Calculated properties

[PBEsol+DMFT] RhGaSb (F-43m): largest lasting moment of a d shell in the paramagnet = 0.017 μB, largest instantaneous moment of a d shell = 1.119 μB
[PBEsol+DMFT] BaCu₂O₂ (I4₁/amd), barium-site titanium, 10% Ti: largest lasting moment of a d shell in the paramagnet = 1.876 μB, largest instantaneous moment of a d shell = 2.073 μB
[PBEsol+DMFT] CoV, (110) film, about 10 Å thick: largest lasting moment of a d shell in the paramagnet = 0.977 μB, largest instantaneous moment of a d shell = 2.206 μB, mass enhancement of the quasiparticles = 2.073
[PBEsol+DMFT] CsCl-type ruthenium monoaluminide, ruthenium-site arsenic, 12.5% As: largest lasting moment of a d shell in the paramagnet = 0.065 μB, largest instantaneous moment of a d shell = 1.405 μB
[PBEsol+DMFT] 4H hexagonal perovskite BaCrO₃ (remark: not the ground state): largest lasting moment of a d shell in the paramagnet = 1.675 μB, largest instantaneous moment of a d shell = 2.282 μB
[PBEsol+DMFT] (100) Cu₂ZnO₃ surface (Pmmn), 3.9 Å film: largest lasting moment of a d shell in the paramagnet = 0.842 μB, largest instantaneous moment of a d shell = 0.939 μB
[PBEsol+DMFT] hexagonal mercury monoxide, mercury-site manganese, 1 in 12: largest lasting moment of a d shell in the paramagnet = 4.743 μB, largest instantaneous moment of a d shell = 4.770 μB
[PBEsol+DMFT] (101) Sc₃RhCo₂ surface (P4/mmm), 5.9 Å film: largest lasting moment of a d shell in the paramagnet = 0.398 μB, largest instantaneous moment of a d shell = 1.442 μB, mass enhancement of the quasiparticles = 1.485